First-principles data

Ca-alloyed BaTiO3 perovskite with 5 Ca on the Ba sublattice per 8 formula units, one quasi-random cell, stress-free, space group Pmm2 by PBEsol (remark: not checked against measurements) -> ω_min of the optical phonons at Γ (40-atom cell, nonanalytic term excluded) 51 1/cm, maximum zone-center optical frequency ω_max for the 40-atom cell excluding LO-TO splitting 811 1/cm
diamond (carbon), Cl at a substitutional site (ClC), charge 0, spin 3/2, about C2v symmetry, nucleus: C with 3 C at 1.48 to 1.49 Å and 1 Cl at 2.05 Å, with the most spin, mean of 2 alike by r2SCAN on HSE06 geometries (remark: the ground state is unsure) -> Voronoi spin population of the atom 0.579 electrons
ferroelectric Pca2_1 Hf0.5Zr0.5O2(111) film sandwiched between Ru(0001) electrodes under short-circuit conditions, 6 cation planes thick, ordered alloy, hcp Ru strained to fit the film, abrupt single-domain model, polarization counted from cubic fluorite, with 1/2 O removed and 1/2 N added for each outermost cation at its top interface, polarized away from the top interface by RPBE on r2SCAN+rVV10 geometries (remark: not checked against measurements) -> electric field in the film perpendicular to the interfaces (positive in the polarisation direction) 2.3 MV/cm
aqueous reaction H3PO4 + [Ga(OH)3(NH2)]⁻ → NH3 + [P(O)(OH)2(OGa(OH)3)]⁻, undissociated molecules at 1 mol/L in pure water, no explicit solvent by ωB97M-V/SMD//B3LYP-D4 (remark: checked against only a few measurements) -> ΔG of reaction (25 °C) -103.8 kJ mol⁻¹, Δ_rE (electronic) -126.1 kJ mol⁻¹
amorphous HfO2 on monolayer WSe2, Hf atom (bonded to 5 O at 2.00 to 2.08 Å and 1 Se at 3.15 Å; 1.6 Å into the amorphous HfO2 from the interface) in a stack by r2SCAN ΔSCF on HSE06+D3(BJ) geometries (remark: atoms' shifts narrowly missed their lab check; one small model of the interface; the frozen core made Hf's shifts 21% too large in test molecules) -> Hf 4f CLS vs. mean BE inside a-HfO2 -0.19 eV
OH-terminated amorphous HfO2 (6.7 OH nm⁻²), surface Hf atom (bonded to 6 O, and to O of the adsorbate; 3.2 Å below the adsorbate-free surface's top heavy atom) beside intact adsorbed EtCOOH, coverage 0.84 per nm² by r2SCAN on r2SCAN+rVV10 geometries (remark: one small patch, and a learned potential made the glass) -> initial-state Bader charge of Hf (no core hole) 2.64 e, Bader charge of Hf with the core hole (hole charge included) 2.79 e
tetragonal PbTiO3(001) thin film (space group P4mm) with platinum (001) top and bottom electrodes shorted together, 25 cation planes thick, ending in TiO2, fcc Pt strained to fit the film, abrupt single-domain model, at the interface that the polarization points toward by r2SCAN+rVV10 (remark: not checked against measurements) -> distance along the interface normal from the film's last cations to the 1st electrode layer 2.06 Å, first-layer buckling of the electrode 0.00 Å, total Bader charge in the interface-side half of the electrode slab -2.07 e/nm², ⟨q_Bader⟩ of the film's outermost O atoms -1.19 e, maximum height of the film's O atoms above its outermost cation plane -0.41 Å
a free-standing (-101) film of 8 cation layers cut from monoclinic (P21/c) Hf0.5Zr0.5O2, Hf and Zr in alternate planes, with 3 × (O added as a peroxide) on each face per 35 Å² cell by r2SCAN+rVV10 (remark: not checked against measurements; rough) -> singlet-to-triplet excitation energy 3.2 eV
dissociation of an isolated SiFCl2I molecule into SiFClI and Cl⁻ upon capture of a free electron by PBE0-D3(BJ)//ωB97X-D3(BJ) (remark: not checked against measurements) -> thermochemical threshold E_th(0 K) 1.03 eV
dissociative ionization of gaseous VS2 into VS + S⁺ + 2 e⁻ by electron impact by r2SCAN-D4//ωB97X-D3(BJ) (remark: not checked against measurements) -> thermochemical threshold E_th(0 K) 14.66 eV
gas-phase dissociative ionization e⁻ + GaHMeCl → GaHCl + CH3⁺ + 2 e⁻ by r2SCAN-D4//ωB97X-D3(BJ) (remark: not checked against measurements) -> thermochemical threshold E_th(0 K) 13.10 eV
clean (100) surface of TiN, bis(cyclopentadienyl)ruthenium adsorbed on a full inhibitor layer of ethanol (bound by EtOH → C2H5O* + ½ H2; 6.7 per nm²), 1.78 nm² cell by transition-state theory on r2SCAN+rVV10 (remark: not checked against measurements; with estimated vibrations) -> Arrhenius activation energy E_a,des for desorption of the intact molecule, T = 250 °C 0.39 eV, log10 of the pre-exponential for desorption of the adsorbed molecule without reaction, in s⁻¹, at 250 °C 16.3, log10(k_des/s⁻¹) for molecular desorption at 150 °C 11.7, log10(k_des/s⁻¹) for molecular desorption at 250 °C 12.6
Ce in place of Hf at the 180° domain wall on (100) in polar orthorhombic (Pca21) Hf0.5Zr0.5O2, with the tetragonal pattern reversed and the polar layers in register, cations ordered in planes that alternate along c, charge 0, defect at (0, 0, 0) of the non-polar parent's cell, one defect per 51 Å² of wall by PBEsol on r2SCAN+rVV10 geometries (remark: not checked against measurements; the wall slides freely from some places) -> binding energy between defect and domain wall, E_b > 0 for attraction 0.222 eV
theta-copper dialuminide (I4/mcm, No. 140), Co substituting for Cu (CoCu) by PBEsol (remark: not checked against measurements) -> formation energy relative to the unstrained crystal at -1.5% hydrostatic volume strain -38 meV, formation energy relative to the unstrained crystal at +1.5% hydrostatic volume strain 37 meV, formation energy relative to the unstrained crystal at -2% biaxial strain in the (001) plane -48 meV, formation energy relative to the unstrained crystal at +2% biaxial strain in the (001) plane 26 meV, strain-induced shift in formation energy, uniaxial stress along [100], ε = -1% -7 meV, strain-induced shift in formation energy, uniaxial stress along [100], ε = +1% 5 meV
ruthenium (P6_3/mmc, No. 194), surface step with line direction [-12-10] on the (10-10) plane, unreconstructed, terrace ending in a close pair of planes, one layer high, from the vicinal (30-31) surface with terraces 12.7 Å wide, second lowest-energy edge termination in PBEsol, whose least coordinated atom is Ru with 6 neighbours by LDA on rescaled PBEsol geometries (remark: such dipoles came out smaller than the few measured ones) -> step dipole moment per repeat unit (positive when it reduces the work function) 0.281 D
Si(100)-2×1 surface saturated with H–Si–Si–OH dimers, all oriented the same way within a row, S atom (in F4S, which has no bond to the surface; bonded to 4 F) of reacted SF6 (split into F4S (with no bond to the surface) and 2 × F (on Si)), coverage 0.85 per nm² by PBEsol ΔSCF on r2SCAN+rVV10 geometries (remark: not checked against measurements; other products may be lower; less sure, as electrons probably drifted into a level that the hole pulls down; a charge-transfer final state, so the main line may lie higher) -> S 2p3/2 binding energy shift relative to S bonded to 6 F in gas-phase SF6 -6.25 eV
polar orthorhombic (Pca21) HfO2 with Al on 6.25% of the cation sites and compensating vacancies on 1.56% of the O sites, (111) film at +1% biaxial strain, one quasi-random Hf30Al2O63 cell, lowest unconstrained path found for polarization reversal in 32 formula units by HSE06 on r2SCAN+rVV10 geometries (remark: not checked against measurements) -> ferroelectric switching energy barrier 42.5 meV per formula unit
P on Se's site in free-standing monolayer 2H-WSe2 by dielectric-dependent range-separated hybrid r2SCAN -> stable charge state at midgap Fermi level -1 e, largest stable q (signed) 0.00 e, lower limit of the stable charge-state range -1 e
the gas-phase reaction SnI4 + NH3 → SnI3(NH2) + HI by r2SCAN-D4//ωB97M-V (remark: not checked against measurements; the saddle lies below the separated products; the barrier from the reactants' complex may be much higher) -> apparent enthalpy barrier of the single step at 298 K, relative to infinitely separated reactants 70.2 kJ mol⁻¹
N on O's site in amorphous In-Ga-Zn oxide (In:Ga:Zn = 5:1:6), at an O site originally bonded to In at 2.14 Å, In at 2.20 Å, In at 2.21 Å, Fermi level at the conduction band minimum, against ½N2 and ½O2 by DD-PBE0 (remark: a learned potential made the glass; not checked against measurements, and a related check on crystals missed; a single hole may be bound too weakly; one site in one model) -> formation energy in charge state 0 4.90 eV
wurtzite ZnO with Be on 8.33% of the cation sites, (0001) film at 0% biaxial strain, one quasi-random Zn44Be4O48 cell by LDA (remark: not checked against measurements) -> a-axis lattice constant 3.141 Å, c lattice parameter 5.081 Å
the antiphase boundary on (1 1 0) with displacement vector 1/2[1 -1 1] in CsCl-type ScAl by PBEsol + Landauer transport (remark: the same calculation in r2SCAN missed its lab check on pure metals' clean boundaries) -> area-specific resistance 4.09 fΩ m², mean reflection coefficient for electrons 61.1 %, areal Landauer conductance 0.1495 ×10¹⁵ S/m²
hydrogenated amorphous silicon carbon nitride (SiCN:H) with 39 at.% H (model composition Si36N22C28H54), reaction Si-H + H2 → Si-H + H2 of one molecule with one Si-H bond, at one 1.48 Å bond picked for a low transition state, with the attacked Si bonded to 1 H and 3 C, and the leaving H to 1 Si by r2SCAN+rVV10 (remark: not checked against measurements; the glass is a bond-switching model) -> pre-reactive complex energy relative to the separated reactants (free molecule and empty glass) 0.20 eV
interstitial H atom in the vicinity of the a-HfO2/a-In3GaZn2O8 interface, 6.2 Å into the amorphous HfO2 from interface 2, bonded to 1 O at charge +1, bonded to 3 Hf at charge -1 by HSE06 (remark: one site in one model; one charge is only metastable; the H stays a proton, with its electrons on the stack's own atoms; a charge may be bound only by the small cell; this method missed its lab check) -> Fermi level above the amorphous In3GaZn2O8 VBM at which charge states +1 and 0 have equal formation energy 5.89 eV, depth of the (+1/0) defect level below the conduction band edge of amorphous In3GaZn2O8 -3.63 eV, Fermi level above the amorphous HfO2 VBM at which charge states +1 and 0 have equal formation energy 5.80 eV, depth of the (+1/0) defect level below the conduction band edge of amorphous HfO2 -0.24 eV